## ordered Cs0.5Rb0.5F in R-3m
r2SCAN+rVV10 results
total magnetic moment per atom: 0.00 μ_B/atom

## Re3GdB2 in P6/mmm
DFT-r2SCAN results
total magnetic moment per atom: 1.14 μ_B/atom

## Zr2Cu in P-62m
DFT-r2SCAN results
total magnetic moment per atom: 0.00 μ_B/atom

## NbSeCl3 in P2/c
DFT-PBE results
total magnetic moment per atom: 0.00 μ_B/atom